Na2H4AlO4Cl [P4/nmm], neutral Na on the Al site (NaAl), 48-atom cell by r2SCAN => total spin moment per cell 2 μ_B, maximum local spin moment 0.190 μ_B
In2YRbCl6 [R3], neutral vacant Cl site (VCl) (site 2 of 2), 30-atom cell by TASK => total spin moment per cell 1 μ_B, maximum local spin moment 0.263 μ_B
distrontium stannate (Sr2SnO4) [P42/ncm], substitutional P impurity at the O site (PO) (site 2 of 3), 1 in 16 by vdW-DF-cx (remark: doubtful: the moment doesn't fit the electron count, so bands are partly filled on this k-mesh) => total spin moment per cell 0.865 μ_B, maximum local spin moment 0.269 μ_B
alpha-PbO2-type germanium(IV) oxide, substitutional Ru impurity at the Ge site (RuGe), 1 in 8 by r2SCAN => total spin moment per cell 2 μ_B
CaCu3Sn4O12 [Im-3], neutral O vacancy, 40-atom cell by LDA (remark: doubtful: the run may have ended in a false, metastable or unconverged electronic or spin state) => total spin moment per cell 0.000 μ_B, maximum local spin moment 0.000 μ_B
4H-zinc monosulfide, substitutional As impurity at the Zn site (AsZn) (site 2 of 2), 1 in 16 by TASK => total spin moment per cell 1.008 μ_B, maximum local spin moment 0.388 μ_B
barium zinc diphosphate (BaZnP2O7) [P-1], substitutional Rb impurity at the Ba site (RbBa), 1 in 4 by r2SCAN => total spin moment per cell 1 μ_B, maximum local spin moment 0.075 μ_B
InScFr2Br6 [Fm-3m], substitutional Zn impurity at the In site (ZnIn), 1 in 4 by r2SCAN => total spin moment per cell 1.001 μ_B, maximum local spin moment 0.388 μ_B